Within r²SCAN, MnPt4PdAs [P4/mmm] is found to have an average DOS within approximately ±0.4 eV of the Fermi level of 0.371 states/eV per atom, a spin polarisation near the Fermi level of 22.55 % and a maximum spin magnetic moment on a single atom of 4.285 μB. tetragonal PrB4 [P4/mbm] was studied in HSE06, where its average DOS within approximately ±0.4 eV of the Fermi level equals 0.102 states/eV per atom, its spin polarisation near the Fermi level equals -5.13 % and its maximum spin magnetic moment on a single atom equals 1.947 μB.